Formula, System, Method, Remark, "Relative Gibbs energy of the pre-reactive complex (25 °C, separated reactants as zero) [kJ mol⁻¹]", "Relative Gibbs energy of TS1 (Si-O formation, 25 °C, separated reactants taken as zero) [kJ mol⁻¹]", "G_rel of the 1st intermediate (adduct, T = 25 °C, referenced to separated reactants) [kJ mol⁻¹]", "Relative Gibbs energy of the adduct INT2 (25 °C, separated reactants as zero) [kJ mol⁻¹]", Free energy of adduct intermediate IM3 with respect to the isolated reactants at 25 °C [kJ mol⁻¹], "Product-complex free energy at 25 °C, referenced to the free reactants [kJ mol⁻¹]"
"hydrolysis of Si-O in Si(OH)3-OH by water with HF assisting, in aqueous solution", "3 extra explicit H2O, [etchant] = 1 M, associative pathway", DLPNO-CCSD(T)/CBS//B3LYP-D4 plus ωB97M-V/SMD solvation, this method missed its lab check, 22.9, 68.9, 68.3, 88.5, 68.0, 20.3